1. rutile (titania), (110) surface plane, 9.6-Å-thick slab: r2SCAN+rVV10 conduction band minimum below the vacuum level 5.96 eV; vs observed: TiO2 (rutile, P42/mnm): electron affinity 4 eV